Formula  Space group  Case  Method  Result
LaAuBi  C2/m, monoclinic  -  r2SCAN+rVV10  quadrupole coupling size (Au) 260 MHz; highest NQR line (Au) 131 MHz
VNi2Pt8  C2/m  -  r2SCAN + SOC  magnetic anisotropy constant 0.56 MJ/m³; magnetic anisotropy energy 0.18 meV per magnetic atom
titanite-type CaAlSiO4F  -  oxygen-on-fluorine antisite defect  r2SCAN with HSE06 band edges  unpaired electrons (charge 0) 1; unpaired electrons (charge -1) 0.00
Cu3SiO4  I-42m, tetragonal  -  DFT (r2SCAN)  colour CIELAB (b*) -6; colour CIELAB (C*) 6
MgCrRu2  P4/mmm, tetragonal  -  r2SCAN + SOC  orbital moments (spins along c, Ru) 0.034 μB; orbital moments (spins along a, Cr) 0.005 μB; orbital moments (spins along a, Ru) 0.023 μB
KEuCr2O8  C2/m, monoclinic  -  DFT (r2SCAN)  site moments (Eu) 5.94 μB
Li3PuCl8  R-3m, rhombohedral  -  r2SCAN+rVV10 shifted to the HSE06 gap  calculated onset above band gap 0.02 eV; onset of direct absorption at 10 per μm 1.42 eV; direct absorption at 589 nm 5.1 per μm; efficiency of an ideal solar cell 0.5 μm thick by direct absorption 28.6 %
TlCrOsO6  P312, trigonal  -  DFT (r2SCAN)  field gradient Vzz (Os) -3.93 ×10²¹ V/m²; field gradient's asymmetry (Os) 0.87; quadrupole coupling size (Os) 81.8 MHz; highest NQR line (Os) 45.8 MHz